Pn-3m SiC2N4(110) on I-42d CuInS2(110)
functional: r2SCAN+rVV10 with HSE06 band edges
Ev(SiC2N4) - Ev(CuInS2): -2.43 eV
Ec(SiC2N4) - Ec(CuInS2): 1.95 eV

NiAs(10-10) (P6_3/mmc)/YAlO3(110) (Pnma) contact, lattice match 2
functional: r2SCAN+rVV10 with HSE06 band edges
remark: this method failed a lab check: a barrier's change between two metals on one substrate
n-type Schottky barrier: 3.26 eV
p-type Schottky barrier: 4.09 eV

Rb2HfS3 (space group Pnma)
functional: r²SCAN
average volume per atom: 30.9 Å³ per atom

Pm-3m NbO(100) on Pm-3m NiAl(110)
functional: r2SCAN+rVV10
separation work: 3.33 J/m^2
closest atomic contact across the interface: 2.44 Å
work function of NbO minus that of NiAl: -1.76 eV

Al0.125Ga0.875N/Al0.4375Ga0.5625N on AlN(0001)
functional: HSE06 + spin-orbit coupling
remark: this method failed a lab check: barrier for holes
Ev(Al0.125Ga0.875N) - Ev(Al0.4375Ga0.5625N): 0.282 eV

TiSi2(010) (Fddd)/Ba5Nb4O15(0001) (P-3m1) interface
functional: r2SCAN+rVV10
closest atomic contact across the interface: 1.69 Å
interface dipole: 2.30 eV

WSi2/InAs(110) stack
functional: r²SCAN
interfacial energy: 1.98 J/m^2

Ta3Al2C(100) (P4_132)/Rb2PtS2(001) (Immm) interface
functional: r2SCAN+rVV10
closest atomic contact across the interface: 2.39 Å
interface dipole: 3.64 eV